DFT results

We ran r²SCAN on monoclinic HfO2 (remark: doubtful: it includes the strain energy of another functional's geometry) and found that its relative energy (fluorite-type polymorph taken as zero) is -83.15 meV atom⁻¹.